Calculated properties

According to r2SCAN molecular dynamics, the recoil ejection of Pt from the surface of uncovered Pt(111) substrate (kick 25° from the outward normal at a random open azimuth to the Pt atom, which has 9 Pt-Pt bonds to the surface and is outermost, 0.80 nm² cell at 0 K, one trajectory after a recoil of 10.52 eV) has an E⊥(Pt) at t = 163.2 fs of 1.55 eV, an E⊥(Pt) at t = 206.59 fs of 0.94 eV and an E⊥(Pt) at t = 263.84 fs of 0.63 eV.